With DFT-r2SCAN, we obtain for the (001) surface plane of epsilon-Cu₃Sn (Pmmn) (t_film = 4.8 Å) a work function φ of 4.54 eV.
Calculations on Ti₄RuAg (P4/mmm) with DFT-PBEsol yield a cell volume per atom of 15.8 Å³/atom.
With HISS, we obtain for MoO₃-II (P2₁/m) a calculated maximum bandgap in the neighbourhood of the Fermi energy of 3.909 eV and a calculated HOMO-LUMO gap of 3.909 eV. In experiments on MoO3 (Pnma), the band gap is 2.9 eV (crystalline).
With HISS+SOC, we obtain for the (110) surface plane of Sc₅Se₄S (I4/m) (t_film = 12.0 Å) (remark: doubtful: it includes the strain energy of another functional's geometry) a surface energy of 0.70 J/m2.